First-principles data

formula & space group & theory & net magnetization [μ_B/atom] \\
\hline
Hf$_{5}$Fe$_{4}$Ir & No. 123 & r²SCAN & 0.0 \\